Computed values

r²SCAN+D4+SOC run on CuClI in P-1, (100) surface, 16.2 Å film finished: mean density of states in a window of roughly ±0.2 eV centred on EF = 0.855 states/eV per atom
GGA-PBEsol run on Zr₄CuC₂N in R3̄m, (112̄0) face, thickness t = 4.9 Å finished: mean density of states in a window of roughly ±0.2 eV centred on EF = 0.524 states/eV per atom
DFT-LDA run on intermetallic WRh₈, (110) thin film, around 11 Å thick, {100} surface in the parent cubic setting, substitutional Pd on the outermost Rh sites finished: mean density of states in a window of roughly ±0.2 eV centred on EF = 0.938 states/eV per atom
r2SCAN meta-GGA run on intermetallic ScHfIr₂ in I4/mmm, (100) face, thickness t = 6.6 Å finished: mean density of states in a window of roughly ±0.2 eV centred on EF = 0.576 states/eV per atom
HSE06 hybrid DFT run on intermetallic Co₄PdAl₅ in P4/mmm, (110) face, thickness t = 7.9 Å finished: mean density of states in a window of roughly ±0.2 eV centred on EF = 0.403 states/eV per atom
TASK run on intermetallic Ta₂NiAl₃ in P6₃/mmc, (101̄0) face, thickness t = 13.2 Å finished: mean density of states in a window of roughly ±0.2 eV centred on EF = 0.486 states/eV per atom
r²SCAN+D3(BJ)+SOC run on lanthanum scandium selenide LaScSe₂ in R3̄m, (112̄0) face, thickness t = 7.9 Å finished: mean density of states in a window of roughly ±0.2 eV centred on EF = 0.678 states/eV per atom
GGA-PBEsol run on CrMoCN in P3m1, (112̄0) face, thickness t = 7.0 Å finished: mean density of states in a window of roughly ±0.2 eV centred on EF = 0.540 states/eV per atom